Relaxed structures from a DFT study of interstitial H near the interface of HfO2/SiO2 on Si(110)

They can include metastable forms and reference structures, such as a clean host or a free molecule. Learned potentials proposed many of the starting structures, and made any amorphous part.

A periodic cell (H5Hf34O130Si122, net moment 1 μB), relaxed in r2SCAN:
291
Lattice="10.8885 0 0 0 11.549 0 -0.6497 0.8591 35.8661" pbc="T T T"
Si 2.389 5.832 0.16
Si 8.006 5.973 0.243
Si 6.689 7.943 0.235
Si 2.534 9.845 0.242
Si 6.743 3.935 0.32
Si 1.172 7.889 0.311
Si 7.885 10.004 0.312
Si 2.569 2.109 0.426
Si 1.213 0.201 0.543
Si 6.479 0.344 0.5
Si 8.081 2.02 0.497
Si 1.091 3.917 0.505
Si 3.91 5.934 2.069
Si 9.319 5.95 2.245
Si 5.288 7.879 2.164
Si 3.872 9.773 2.214
Si 9.311 9.82 2.242
Si 3.917 2.154 2.329
Si 5.341 4.042 2.251
Si 10.709 7.885 2.269
Si 10.744 0.14 2.431
Si 5.164 0.178 2.379
Si 9.416 2.07 2.397
Si 10.677 4.026 2.415
Si 2.573 5.954 4.101
Si 6.599 7.861 4.142
Si 6.625 0.154 4.22
Si 2.524 2.129 4.215
Si 7.969 2.089 4.242
Si 6.645 4.043 4.21
Si 7.993 5.966 4.187
Si 1.171 7.86 4.197
Si 2.548 9.764 4.186
Si 7.977 9.775 4.185
Si 1.227 0.156 4.283
Si 1.186 4.058 4.279
Si 5.262 0.167 6.124
Si 10.702 0.161 6.141
Si 3.919 2.106 6.093
Si 5.271 4.031 6.121
Si 3.896 5.944 6.083
Si 9.34 5.956 6.124
Si 5.26 7.858 6.079
Si 10.723 7.86 6.138
Si 3.914 9.781 6.116
Si 9.34 9.777 6.12
Si 9.349 2.1 6.166
Si 10.706 4.038 6.198
Si 2.559 2.1 7.997
Si 7.968 5.948 8.032
Si 6.588 7.853 8.012
Si 7.952 9.772 8.039
Si 1.207 11.716 8.01
Si 6.613 11.721 8.046
Si 7.981 2.102 8.097
Si 1.196 4.018 8.117
Si 6.612 4.02 8.064
Si 2.568 5.93 8.063
Si 1.212 7.861 8.053
Si 2.562 9.789 8.06
Si 10.664 11.696 9.845
Si 3.869 2.106 9.94
Si 9.376 5.947 9.913
Si 5.236 7.854 9.945
Si 9.348 9.769 9.935
Si 9.377 2.102 10.016
Si 5.283 3.994 10.019
Si 3.898 5.902 10.043
Si -0.159 7.866 9.958
Si 3.899 9.796 10.023
Si 5.257 11.723 9.965
Si -0.174 4.042 10.055
Si 2.309 2.123 11.706
Si 1.086 11.685 11.726
Si 8.045 5.929 11.817
Si 6.719 7.85 11.753
Si 6.701 11.707 11.818
Si 6.749 3.973 11.898
Si 1.218 7.841 11.872
Si 8.066 9.78 11.908
Si 8.075 2.042 11.988
Si 2.532 5.923 12.016
Si 2.504 9.812 11.962
Si 1.02 4.042 12.119
Si 3.836 2.161 13.351
Si 5.19 0.357 13.557
Si 5.205 4.002 13.622
Si 5.412 7.994 13.647
Si 4.088 9.878 13.735
Si -0.136 11.711 13.699
Si 4.073 6.033 13.83
Si 9.264 5.99 13.813
Si -0.085 7.777 13.793
Si 9.491 9.686 13.84
Si 9.204 1.885 14.115
Si 10.422 3.982 14.151
O 1.228 11.876 14.668
H 5.868 0.708 14.808
H 8.283 6.193 14.917
O 6.37 8.342 14.939
O 0.835 7.794 15.194
O 5.466 3.865 15.281
O 8.75 9.361 15.287
O 8.226 1.478 15.408
O 3.594 5.717 15.41
O 3.863 9.672 15.367
H 2.046 3.537 15.633
O 0.282 4.23 15.665
O 2.919 3.182 15.854
Si 7.268 9.237 15.934
Si 4.103 4.299 16.095
O 6.828 10.795 16.13
Si 1.267 11.542 16.238
O 0.436 10.159 16.38
Si 7.606 0.589 16.642
Si 0.923 8.626 16.571
Si 3.453 9.899 16.894
O 2.717 11.346 16.91
O 0.538 1.161 17.024
Si -0.102 4.519 17.218
O 2.414 8.679 17.201
O 7.185 8.486 17.347
O 9.437 5.406 17.373
O 6.534 1.432 17.546
O 8.794 11.663 17.643
O 4.369 4.331 17.667
O -0.058 8.032 17.682
O 10.452 3.179 18.047
O 1.109 5.262 18.01
O 4.534 9.916 18.1
Si 0.528 1.947 18.412
Si 8.659 5.776 18.726
O 7.069 5.9 18.656
O 1.986 2.355 19.015
Si 6.527 1.831 19.127
O 8.991 7.353 19.178
Hf 6.863 7.955 19.189
Si 10.489 8.027 19.241
O 7.326 3.194 19.357
Hf 3.686 3.775 19.416
Hf 9.144 11.161 19.503
O -0.063 1.032 19.649
Si 1.271 5.57 19.627
O 4.786 7.919 19.687
Si 4.237 9.495 19.662
O 5.021 2.086 19.777
O 2.848 5.622 19.909
O 7.737 9.649 19.871
O 7.282 0.642 19.984
O 0.594 7.006 19.993
O 10.401 9.47 19.97
O 9.021 5.008 20.106
O 2.745 9.818 20.14
O 0.596 4.382 20.486
O 5.033 4.79 20.61
O 5.251 10.15 20.736
Hf 7.02 4.572 20.753
O 6.725 6.743 21.026
Hf 1.642 1.493 21.093
O 3.014 2.982 21.195
Hf 4.508 6.669 21.452
O 9.057 11.317 21.541
Hf 6.93 10.787 21.604
O 3.203 12.049 21.801
Hf 10.12 4.677 21.94
Hf 4.619 2.125 22.011
O 3.107 7.993 22.044
O 0.744 11.222 22.007
O 6.432 3.059 22.073
O 9.569 7.468 22.099
Hf 10.015 9.454 22.236
Hf 2.508 10.02 22.155
O 8.1 5.045 22.548
O 7.809 9.231 22.59
O 5.68 12.018 22.642
O 9.474 2.889 22.697
O 3.408 5.606 22.834
Hf 7.757 7.152 22.821
O 1.037 2.178 22.851
O 0.54 5.571 23.004
O 0.963 8.805 22.959
O 5.627 7.425 23.122
Hf 10.162 0.893 23.244
Hf 1.799 7.004 23.478
O 3.78 2.904 23.757
Hf 7.609 2.924 23.765
O 3.808 10.044 23.77
O 8.26 0.993 23.91
O 9.803 10.501 23.901
O 5.995 4.706 24.452
Hf 4.028 4.844 24.556
Hf 4.895 8.514 24.64
O 6.313 10.141 24.644
Hf 4.997 11.692 24.596
O 6.071 1.894 24.802
Hf 1.927 2.305 24.765
O 8.349 6.766 24.765
O 3.343 7.162 24.863
O 0.206 1.151 25.027
O 3.153 0.777 25.276
O 2.086 4.289 25.288
O 0.694 6.824 25.375
Hf 8.3 10.554 25.423
O 7.978 3.541 25.662
Hf 7.165 5.469 26.02
O 5.877 7.101 26.014
O 9.758 9.25 26.025
Hf 9.811 7.366 26.136
O 8.882 12.046 26.505
O 4.53 9.262 26.62
Hf 6.463 2.363 26.749
O 3.897 5.433 26.66
O 5.304 11.825 26.657
Hf 1.752 5.69 26.822
O 1.613 2.055 26.901
O 7.395 9.82 27.079
Hf -0.092 12.073 27.063
O 4.411 2.581 27.182
O 8.591 6.158 27.341
Hf 3.275 0.803 27.427
O 6.238 4.299 27.404
O 1.754 10.85 27.393
Hf 4.47 7.357 27.473
O 0.149 4.668 27.576
O 2.459 7.563 27.621
Hf 5.761 10.215 27.941
O -0.105 7.413 27.995
Hf 1.129 9.052 28.27
Hf 4.405 4.191 28.421
O 6.813 1.693 28.544
O -0.416 1.755 28.504
O 2.465 4.568 28.488
O -0.502 10.453 28.473
Hf 1.049 3.049 28.714
Hf 9.778 5.676 28.983
O 4.904 6.07 29.038
O 5.374 8.512 28.957
O 4.318 11.449 29.031
O 2.648 1.841 29.276
O 8.024 11.311 29.63
O 8.258 4.633 29.74
Si 9.482 10.632 29.816
Si 7.311 1.179 29.978
O 0.196 4.341 30.14
O 1.733 8.98 30.084
O 4.703 3.3 30.303
O 9.139 9.162 30.29
Hf 4.115 1.149 30.609
O 8.355 2.2 30.642
O 9.759 6.752 30.648
Hf 5.354 7.214 30.651
O 6.042 0.922 30.938
O -0.496 11.45 30.867
Si 8.177 3.751 31.084
O 7.223 7.495 31.07
Si 8.778 7.895 31.199
O 3.989 8.402 31.381
Si 2.393 8.48 31.494
O 0.416 2.295 31.622
Si 0.054 3.884 31.706
Si 5.194 4.042 31.71
O 4.815 5.586 31.721
O 6.791 3.905 31.894
O 1.802 7.021 31.882
Si -0.236 0.877 32.112
O 9.396 4.086 32.124
O 3.285 11.755 32.118
O 1.114 4.638 32.663
O 9.014 8.358 32.733
O 1.981 9.487 32.679
O 4.419 3.066 32.783
O 9.266 1.094 32.91
Si 2.269 11.01 33.134
O 0.847 11.768 33.098
Si 1.293 6.185 33.157
O -0.177 6.622 33.64
Si 9.582 7.678 34.062
Si 4.335 3.023 34.414
Si 8.942 1.127 34.483
O 2.276 6.4 34.451
O 2.743 10.934 34.695
O 8.412 6.877 34.844
O 8.119 2.468 34.897
O 2.785 3.03 34.876
O 5.09 4.376 34.923
H 5.13 8.776 34.915
O 8.161 11.302 34.871
O 5.016 1.657 34.975
O 10.249 8.824 34.992
O -0.531 1.232 35.216
H -0.508 4.609 35.235

A periodic cell (H5Hf34O130Si122, charge +1), relaxed in HSE06:
291
Lattice="10.8885 0 0 0 11.549 0 -0.6497 0.8591 35.8661" pbc="T T T"
Si 2.393 5.854 0.183
Si 8.015 6.001 0.289
Si 1.173 7.91 0.328
Si 6.707 7.975 0.268
Si 2.543 9.861 0.253
Si 7.896 10.039 0.341
Si 6.762 3.962 0.36
Si 6.497 0.382 0.531
Si 8.104 2.049 0.525
Si 2.583 2.137 0.473
Si 1.105 3.942 0.549
Si 1.233 0.224 0.567
Si 3.923 5.964 2.087
Si 5.301 7.908 2.187
Si 3.886 9.8 2.227
Si 5.348 4.069 2.279
Si 9.334 5.983 2.28
Si 10.716 7.92 2.289
Si 9.325 9.856 2.27
Si 5.176 0.207 2.408
Si 9.437 2.099 2.426
Si 3.929 2.181 2.38
Si 10.764 0.171 2.456
Si 10.689 4.059 2.452
Si 2.585 5.99 4.112
Si 6.637 0.187 4.244
Si 6.658 4.074 4.226
Si 8.002 5.999 4.21
Si 1.185 7.895 4.209
Si 6.613 7.895 4.161
Si 2.564 9.796 4.198
Si 7.988 9.81 4.208
Si 1.244 0.187 4.307
Si 7.979 2.121 4.258
Si 2.535 2.161 4.263
Si 1.203 4.093 4.308
Si 5.274 0.202 6.147
Si 3.932 2.14 6.143
Si 5.279 4.067 6.128
Si 3.91 5.983 6.088
Si 9.355 5.993 6.136
Si 5.274 7.895 6.092
Si 10.734 7.898 6.146
Si 3.931 9.816 6.124
Si 9.354 9.814 6.138
Si 10.714 0.196 6.157
Si 9.363 2.133 6.175
Si 10.715 4.072 6.216
Si 1.221 0.197 8.024
Si 6.634 4.057 8.05
Si 7.981 5.991 8.035
Si 6.603 7.895 8.02
Si 6.626 0.208 8.064
Si 2.564 2.135 8.05
Si 7.993 2.135 8.098
Si 1.206 4.056 8.131
Si 2.573 5.971 8.055
Si 1.223 7.908 8.054
Si 2.578 9.826 8.06
Si 7.968 9.813 8.055
Si 9.405 6.005 9.896
Si 5.245 7.894 9.944
Si 10.688 11.733 9.858
Si 3.892 2.143 9.99
Si 9.397 2.128 10.005
Si 5.299 4.039 9.987
Si 3.91 5.942 10.017
Si -0.144 7.924 9.957
Si 3.903 9.831 10.025
Si 9.346 9.821 9.962
Si 5.263 11.753 9.979
Si -0.175 4.08 10.053
Si 1.103 11.724 11.75
Si 2.312 2.18 11.776
Si 6.853 4.028 11.78
Si 8.088 6.003 11.793
Si 6.711 7.889 11.762
Si 6.677 11.766 11.847
Si 1.229 7.878 11.868
Si 8.049 9.828 11.935
Si 8.099 2.062 11.97
Si 2.53 5.951 11.965
Si 2.514 9.847 11.961
Si 1.001 4.092 12.116
Si 3.891 2.328 13.396
Si 5.357 4.134 13.491
Si 5.168 0.417 13.61
Si 5.401 8.031 13.657
Si 4.078 9.92 13.744
Si -0.141 11.74 13.704
Si 4.063 6.047 13.762
Si 9.27 6.011 13.805
Si -0.078 7.787 13.781
Si 9.496 9.699 13.847
Si 9.192 1.907 14.103
Si 10.412 3.996 14.14
O 1.22 0.4 14.688
H 5.794 0.776 14.886
H 8.277 6.219 14.894
O 6.357 8.34 14.948
O 3.269 2.829 15.064
O 5.588 3.918 15.168
O 0.839 7.774 15.177
H 2.351 2.639 15.3
O 3.511 5.524 15.279
O 8.747 9.339 15.274
O 8.224 1.493 15.393
O 3.849 9.692 15.366
O 0.261 4.17 15.648
Si 4.143 4.147 15.874
Si 7.267 9.242 15.93
O 6.841 10.807 16.07
Si 1.235 11.52 16.24
O 0.428 10.133 16.313
Si 7.611 0.588 16.624
Si 0.914 8.605 16.552
Si 3.435 9.899 16.895
O 2.689 11.343 16.901
O 0.519 1.14 17.028
Si -0.16 4.478 17.184
O 2.402 8.675 17.179
O 9.371 5.355 17.322
O 7.169 8.514 17.346
O 3.994 3.904 17.413
O 6.525 1.413 17.523
O 8.785 11.648 17.623
O -0.071 8.039 17.663
O 10.399 3.144 18.022
O 1.024 5.249 17.966
O 4.508 9.921 18.098
Si 0.465 1.921 18.421
O 7.035 5.894 18.611
Si 8.622 5.748 18.684
O 1.924 2.312 19.009
Si 6.51 1.803 19.11
O 8.974 7.322 19.129
Hf 6.847 7.939 19.182
Si 10.467 8.002 19.221
O 7.291 3.174 19.326
Hf 3.644 3.713 19.386
Hf 9.105 11.127 19.493
O -0.117 1.004 19.646
Si 1.226 5.535 19.574
O 5.004 2.058 19.747
O 4.773 7.915 19.666
Si 4.226 9.49 19.663
O 2.811 5.555 19.793
O 7.715 9.623 19.875
O 7.261 0.616 19.964
O 0.579 6.981 19.956
O 10.369 9.438 19.952
O 8.979 4.985 20.065
O 2.739 9.814 20.139
O 0.553 4.367 20.452
O 5.01 4.797 20.498
Hf 6.988 4.553 20.721
O 5.246 10.132 20.731
O 6.707 6.726 21
Hf 1.609 1.444 21.085
O 2.999 2.946 21.135
Hf 4.503 6.662 21.444
O 9.034 11.286 21.523
Hf 6.918 10.767 21.615
O 3.175 12.03 21.809
Hf 10.09 4.666 21.917
Hf 4.591 2.102 22.006
O 3.097 7.974 22.025
O 0.723 11.196 21.986
O 6.386 3.066 22.055
O 9.551 7.451 22.09
Hf 9.998 9.438 22.234
Hf 2.492 9.995 22.158
O 8.074 5.034 22.505
O 7.798 9.209 22.588
O 5.657 12.006 22.633
O 9.449 2.892 22.7
O 1.015 2.155 22.822
O 3.406 5.581 22.789
Hf 7.744 7.125 22.811
O 0.952 8.781 22.945
O 0.525 5.548 22.97
O 5.617 7.402 23.1
Hf 10.135 0.885 23.249
Hf 1.781 6.973 23.455
O 3.756 2.897 23.722
Hf 7.573 2.909 23.755
O 3.788 10.015 23.771
O 8.228 0.985 23.871
O 9.79 10.496 23.89
O 5.979 4.683 24.45
Hf 4.015 4.85 24.541
Hf 4.888 8.488 24.636
O 6.289 10.118 24.629
Hf 4.971 11.671 24.592
Hf 1.912 2.299 24.748
O 8.337 6.712 24.747
O 6.05 1.869 24.803
O 3.344 7.104 24.825
O 0.197 1.157 25.012
O 3.134 0.779 25.26
O 2.093 4.28 25.271
O 0.697 6.795 25.352
Hf 8.279 10.519 25.426
O 7.949 3.516 25.648
Hf 7.149 5.441 26.019
O 5.864 7.081 26.002
O 9.692 9.185 25.989
Hf 9.806 7.312 26.117
O 8.904 12.012 26.468
O 4.512 9.227 26.599
O 5.256 11.802 26.643
O 3.896 5.414 26.659
Hf 6.441 2.342 26.751
Hf 1.755 5.676 26.817
O 1.604 2.05 26.889
O 7.363 9.848 27.09
Hf -0.092 12.071 27.057
O 4.411 2.561 27.211
O 8.589 6.128 27.325
Hf 3.252 0.801 27.421
O 6.232 4.272 27.41
O 1.738 10.836 27.38
Hf 4.461 7.335 27.471
O 0.148 4.671 27.578
O 2.45 7.544 27.607
Hf 5.715 10.205 27.93
O -0.114 7.407 27.975
Hf 1.121 9.039 28.276
Hf 4.403 4.185 28.435
O 6.837 1.625 28.515
O -0.42 1.76 28.485
O 2.463 4.554 28.477
O -0.492 10.456 28.487
Hf 1.039 3.049 28.71
O 5.339 8.504 28.945
Hf 9.77 5.673 28.988
O 4.905 6.063 29.038
O 4.289 11.435 29.018
O 2.636 1.832 29.267
O 8.257 4.623 29.736
O 8.056 11.296 29.679
Si 9.523 10.649 29.85
Si 7.318 1.157 29.971
O 0.194 4.344 30.14
O 1.747 8.957 30.079
O 4.681 3.294 30.329
O 9.237 9.184 30.363
Hf 4.106 1.139 30.596
O 8.336 2.196 30.639
O 9.729 6.75 30.644
Hf 5.358 7.225 30.648
O 6.031 0.906 30.904
O -0.456 11.494 30.877
O 7.221 7.571 31.037
Si 8.172 3.745 31.08
Si 8.783 7.911 31.215
O 3.99 8.395 31.391
Si 2.397 8.489 31.501
O 0.428 2.321 31.649
Si 0.051 3.902 31.712
Si 5.194 4.048 31.725
O 4.837 5.595 31.714
O 6.79 3.904 31.887
O 1.792 7.047 31.921
Si -0.216 0.903 32.136
O 9.39 4.087 32.115
O 3.298 11.78 32.133
O 1.101 4.665 32.67
O 1.993 9.519 32.663
O 4.43 3.112 32.83
O 8.988 8.323 32.766
O 9.289 1.111 32.94
Si 2.283 11.03 33.142
O 0.868 11.796 33.12
Si 1.288 6.2 33.187
O -0.176 6.625 33.689
Si 9.579 7.677 34.096
Si 8.962 1.15 34.511
Si 4.355 3.068 34.456
O 2.273 6.412 34.48
O 2.746 10.933 34.706
O 8.148 2.491 34.936
O 2.814 3.077 34.939
O 8.421 6.887 34.899
H 5.153 8.805 34.946
O 8.171 11.334 34.906
O 5.033 1.701 35.017
O 5.115 4.415 34.965
O 10.252 8.831 35.012
O -0.515 1.246 35.25
H -0.495 4.626 35.283

A periodic cell (H5Hf34O130Si122, charge -1), relaxed in HSE06:
291
Lattice="10.8885 0 0 0 11.549 0 -0.6497 0.8591 35.8661" pbc="T T T"
Si 2.412 5.874 0.189
Si 8.03 6.017 0.302
Si 1.184 7.926 0.332
Si 6.727 7.997 0.274
Si 2.556 9.877 0.262
Si 6.773 3.979 0.363
Si 7.919 10.059 0.354
Si 6.515 0.401 0.535
Si 8.123 2.068 0.52
Si 2.602 2.156 0.484
Si 1.248 0.245 0.572
Si 1.124 3.961 0.553
Si 3.94 5.99 2.088
Si 5.317 7.935 2.19
Si 3.898 9.825 2.233
Si 5.363 4.093 2.279
Si 9.349 6.006 2.286
Si 10.732 7.943 2.292
Si 9.343 9.882 2.28
Si 5.193 0.231 2.407
Si 9.454 2.124 2.416
Si 3.944 2.204 2.389
Si 10.784 0.196 2.465
Si 10.708 4.083 2.452
Si 2.605 6.021 4.114
Si 6.652 0.216 4.243
Si 7.996 2.15 4.245
Si 6.672 4.102 4.227
Si 8.017 6.027 4.214
Si 1.201 7.924 4.213
Si 6.631 7.926 4.165
Si 2.58 9.826 4.207
Si 8.007 9.841 4.217
Si 1.26 0.217 4.324
Si 2.554 2.19 4.277
Si 1.221 4.123 4.308
Si 5.293 0.235 6.147
Si 5.299 4.1 6.134
Si 3.931 6.02 6.089
Si 9.368 6.027 6.139
Si 5.297 7.932 6.098
Si 10.748 7.934 6.149
Si 3.949 9.85 6.133
Si 9.372 9.851 6.147
Si 10.732 0.233 6.18
Si 3.948 2.172 6.161
Si 9.377 2.169 6.158
Si 10.733 4.107 6.214
Si 2.586 6.016 8.049
Si 7.998 6.029 8.041
Si 6.626 7.945 8.03
Si 1.235 0.234 8.057
Si 6.647 0.246 8.06
Si 2.584 2.169 8.075
Si 8.017 2.172 8.078
Si 1.228 4.095 8.124
Si 6.649 4.093 8.059
Si 1.236 7.95 8.057
Si 2.593 9.867 8.067
Si 7.999 9.858 8.07
Si 9.44 6.035 9.889
Si 5.25 7.956 9.942
Si -0.154 11.776 9.922
Si 5.283 0.247 9.973
Si 3.903 2.173 10.021
Si 9.426 2.163 9.966
Si -0.135 4.11 10.047
Si 5.291 4.083 9.985
Si 3.928 6 10.002
Si -0.124 7.967 9.968
Si 3.899 9.891 10.044
Si 9.373 9.869 9.987
Si 8.077 6.035 11.748
Si 6.731 7.933 11.743
Si 6.711 0.293 11.821
Si 6.841 4.066 11.753
Si 8.143 2.149 11.906
Si 2.39 2.213 11.856
Si 2.564 5.998 11.947
Si 1.254 7.928 11.881
Si 1.071 11.817 11.89
Si 2.504 9.922 12
Si 8.061 9.877 11.954
Si 1.079 4.134 12.087
Si 5.418 4.121 13.54
Si 5.202 0.464 13.593
Si 3.873 2.371 13.599
Si 5.401 7.986 13.631
Si 9.29 6.01 13.725
Si 4.158 9.933 13.718
Si 10.553 0.405 13.791
Si 4.077 6.008 13.764
Si -0.105 7.803 13.764
Si 9.518 9.775 13.888
Si 10.461 4.009 14.017
Si 8.908 2.133 14.188
H 7.848 3.176 14.502
H 5.962 0.726 14.819
H 8.315 6.19 14.84
O 0.923 0.706 14.891
O 6.367 8.233 14.938
O 3.308 2.812 15.12
O 5.629 4.02 15.222
O 0.811 7.611 15.168
O 3.497 5.514 15.266
O 8.706 9.376 15.286
O 3.929 9.649 15.34
O 8.308 1.178 15.5
O 0.279 4.295 15.54
Si 4.097 4.077 15.83
Si 7.237 9.158 15.92
O 0.539 10.019 16.022
O 6.689 10.666 16.168
Si 1.171 11.479 16.257
Si 0.961 8.533 16.468
Si 7.538 0.416 16.675
Si 3.445 9.895 16.832
O 2.693 11.33 16.772
Si -0.079 4.436 17.084
O 2.434 8.646 17.128
O 7.184 8.4 17.341
O 4.017 3.942 17.426
O 9.436 5.27 17.363
O 0.407 0.571 17.504
O 6.498 1.307 17.584
O -0.031 8.115 17.656
O 8.652 11.423 17.731
O 10.546 3.001 17.78
O 1.071 5.179 17.962
O 4.472 9.927 18.088
Si 0.46 1.822 18.487
Si 8.681 5.697 18.696
O 7.089 5.825 18.66
O 1.937 2.216 19.034
Si 6.521 1.737 19.142
O 9.021 7.283 19.119
Hf 6.885 7.892 19.172
Si 10.505 7.992 19.2
Hf 3.66 3.677 19.333
O 7.315 3.105 19.352
Hf 9.157 11.113 19.549
Si 1.247 5.494 19.558
Si 4.221 9.47 19.636
O 4.796 7.9 19.658
O -0.227 1.177 19.846
O 5.013 2.022 19.779
O 2.828 5.526 19.821
O 0.602 6.947 19.926
O 7.724 9.565 19.934
O 7.276 0.58 20.041
O 10.386 9.403 19.995
O 9.012 4.94 20.091
O 2.73 9.767 20.137
O 0.57 4.326 20.442
O 5.026 4.757 20.475
Hf 7.004 4.518 20.705
O 5.216 10.122 20.729
O 6.701 6.682 21.016
Hf 1.61 1.467 21.111
O 3.008 2.937 21.143
Hf 4.495 6.615 21.397
Hf 6.907 10.703 21.613
O 9.022 11.221 21.595
O 3.172 12.012 21.831
Hf 10.105 4.603 21.914
Hf 4.597 2.071 21.978
O 3.098 7.936 22.023
O 0.73 11.184 22.004
O 6.386 3.044 22.072
O 9.542 7.412 22.105
Hf 2.488 9.975 22.137
Hf 9.983 9.389 22.26
O 8.09 4.987 22.511
O 5.664 11.977 22.64
O 9.438 2.837 22.712
O 7.797 9.165 22.657
O 3.414 5.549 22.784
Hf 7.736 7.076 22.814
O 1.005 2.165 22.855
O 0.955 8.749 22.942
O 0.527 5.521 22.961
O 5.607 7.367 23.098
Hf 10.14 0.844 23.247
Hf 1.791 6.945 23.437
O 3.759 2.869 23.732
Hf 7.576 2.866 23.755
O 3.784 9.985 23.763
O 8.239 0.938 23.917
O 9.825 10.463 23.927
O 5.982 4.659 24.46
Hf 4.017 4.813 24.523
Hf 4.88 8.459 24.613
O 6.272 10.099 24.643
Hf 4.956 11.646 24.574
Hf 1.914 2.279 24.747
O 6.049 1.839 24.812
O 8.341 6.654 24.755
O 3.336 7.078 24.831
O 0.203 1.131 25.021
O 3.124 0.752 25.266
O 2.094 4.261 25.271
O 0.695 6.771 25.355
Hf 8.274 10.512 25.403
O 7.945 3.483 25.655
Hf 7.147 5.411 26.02
O 5.871 7.06 26.002
O 9.649 9.141 25.994
Hf 9.799 7.277 26.115
O 8.91 11.983 26.483
O 4.502 9.2 26.591
O 5.234 11.783 26.64
O 3.903 5.388 26.657
Hf 6.439 2.314 26.751
Hf 1.763 5.658 26.801
O 1.608 2.039 26.895
O 7.356 9.859 27.089
Hf -0.093 12.057 27.054
O 4.41 2.541 27.22
O 8.585 6.104 27.336
Hf 3.25 0.782 27.416
O 6.238 4.241 27.423
O 1.74 10.814 27.379
Hf 4.462 7.314 27.458
O 0.152 4.663 27.577
O 2.448 7.522 27.607
Hf 5.702 10.189 27.91
O -0.123 7.398 27.984
Hf 1.123 9.019 28.274
Hf 4.404 4.171 28.431
O 6.84 1.578 28.51
O -0.42 1.752 28.483
O 2.465 4.541 28.478
O -0.483 10.443 28.49
Hf 1.043 3.036 28.708
O 5.336 8.486 28.935
Hf 9.777 5.664 28.988
O 4.913 6.048 29.032
O 4.286 11.42 29.021
O 2.634 1.82 29.275
O 8.262 4.613 29.739
O 8.072 11.274 29.707
Si 9.544 10.639 29.858
Si 7.324 1.133 29.973
O 0.2 4.334 30.141
O 1.759 8.948 30.075
O 4.689 3.283 30.329
O 9.281 9.171 30.375
Hf 4.111 1.128 30.592
O 8.337 2.185 30.632
Hf 5.369 7.218 30.634
O 9.73 6.733 30.653
O 6.035 0.892 30.906
O -0.434 11.494 30.876
O 7.231 7.58 31.018
Si 8.179 3.732 31.078
Si 8.795 7.904 31.219
O 4.002 8.385 31.386
Si 2.41 8.481 31.498
O 0.444 2.317 31.656
Si 0.06 3.897 31.714
Si 5.202 4.04 31.723
O 4.853 5.589 31.703
O 6.797 3.891 31.887
O 1.802 7.041 31.914
Si -0.202 0.899 32.141
O 9.397 4.071 32.114
O 3.306 11.773 32.132
O 1.106 4.667 32.669
O 2.009 9.513 32.66
O 4.433 3.116 32.831
O 8.981 8.319 32.769
O 9.302 1.11 32.939
Si 2.296 11.023 33.147
O 0.879 11.785 33.12
Si 1.294 6.203 33.188
O -0.175 6.63 33.669
Si 9.588 7.683 34.1
Si 8.98 1.166 34.515
Si 4.371 3.08 34.462
O 2.278 6.427 34.474
O 2.76 10.933 34.706
O 8.16 2.508 34.922
O 2.83 3.091 34.943
O 8.435 6.894 34.905
H 5.187 8.831 34.941
O 8.195 11.35 34.912
O 5.053 1.714 35.011
O 5.136 4.429 34.955
O -0.614 8.84 34.997
O -0.491 1.275 35.24
H -0.462 4.646 35.275
